DFT results

Task: estimate the PET-OMat-S+D3(BJ) (machine-learned potential) result for a Zn atom occupying a Li lattice site in BaLiSb in P6_3/mmc (1 in 8).
Answer: substitution energy E_sub 1.03 eV